Simulation summary

BaCaZn in P4/nmm; DFT (PBEsol); ΔHf -0.12 eV/atom
orthorhombic CsRbNp₂Cu₂S₆ in Amm2, #38; DFT (PBEsol); ΔHf -1.15 eV/atom